Simulation summary

Task: estimate the HSE06 result for a nanosheet of ordered Mg₀.₅Cd₀.₅Cl₂ (C2/m) (2-layer).
Answer: CBM depth below vacuum 3.33 eV

Q: What does HSE06@PBE give for a neutral O vacancy in a sheet of CaH2O2 (35-atom cell) (remark: doubtful)?
A: The CBM depth below vacuum is 1.21 eV.

Task: estimate the PBEsol result for the (110) surface plane of hafnium tin oxide HfSnO₄ (I4₁md) (4.8 Å thick).
Answer: CBM depth below vacuum 5.47 eV

Q: What does PBEsol give for the In₃P₂As (010) surface (Imm2) (18.9 Å thick)?
A: The CBM depth below vacuum is 4.39 eV.

Q: What does r²SCAN give for the ordered Ge₀.₈₇₅Si₀.₁₂₅ (110) surface (C2/m) (13.0 Å slab, dangling bonds saturated with H)?
A: The CBM depth below vacuum is 3.72 eV.

Task: estimate the LDA result for the (010) surface of monoclinic ZrO2 (P21/c) (10.4 Å film) (remark: doubtful: the cell's symmetry or starting geometry may have kept it from a lower structure).
Answer: CBM depth below vacuum 1.72 eV
When ZrO2 (phase not stated) is measured, the electron affinity is 2.5 eV.

Task: estimate the LDA result for the (0001) surface of β-Si3N4 (P63/m) (4.4 Å film).
Answer: CBM depth below vacuum 4.93 eV
Measurements on Si3N4 (amorphous) find an electron affinity of 2 eV.

Q: What does r²SCAN+D4 give for a nanosheet of Bi₂Sb₄Se₆Te₃ (C2/m) (number of layers: 1)?
A: The CBM depth below vacuum is 4.57 eV.